Computed values

crystal; symmetry; functional; remark; magnetic moment per atom [Bohr magnetons per atom]
BaSr2CuSbTe2; P63/mmc; r²SCAN+rVV10; -; 0.00
LiMnPO4 (lithium manganese phosphate); I212121; r²SCAN+U; -; 0.00
SrAgAsS3; Pmn21; DFT-r2SCAN; -; 0.00
Ti3Ge2Si2Se; I-4m2; DFT-r2SCAN; -; 0.00
NbC (niobium carbide); P4/mmm; DFT-r2SCAN; -; 0.00
Zn2ZrTiN4; Pc; DFT-HSE06; -; 0.00
Ni3Zn; Pm-3m; DFT-r2SCAN; -; 0.36
RbLiO; Pnma; DFT-HSE06; -; 0.00
Li2BiSbO6; P2/c; DFT-r2SCAN; -; 0.00
gamma titanium aluminide; -; DFT-r2SCAN; the magnetic order is undecided; 0.00
Ni8PtBe3Si4; Pm-3m; DFT-r2SCAN; -; 0.00
NaSc8HfW3C9F6; Cm; DFT-r2SCAN; -; 0.00